Simulation summary

Formula	Space group	Case	Method	Remark	Result
monoclinic zirconia	P2$_{1}$/c, #14	substitutional Ca on the Zr site, charge -1, spin 1/2, about C1 symmetry, nucleus: Ca with 7 O at 2.21 to 2.42 Å, part of the defect, 2.28 Å from the atom with the most spin	r2SCAN on HSE06 geometries	this charge is never the stable one; the isotropic part lacks core polarization	⁴³Ca Fermi contact coupling 2.96 MHz; anisotropic ⁴³Ca hyperfine constant b (A∥ = a + 2b) -0.10 MHz
reaction (MeCp)* → cyclo[C(CH2)CHCHCHCH]* + H* on Si-terminated ZrSi2(021) (axes c < a < b)	-	-	harmonic transition-state theory on r2SCAN+rVV10//rev-vdW-DF2	the same calculation in rev-vdW-DF2 missed its lab check on barriers	200 °C forward rate constant, log10(k/s⁻¹) 1.9; 300 °C forward rate constant, log10(k/s⁻¹) 3.7; 400 °C forward rate constant, log10(k/s⁻¹) 5.0; base-10 logarithm of the per-site reverse rate constant in s⁻¹ at 300 °C and unit coverages -1.7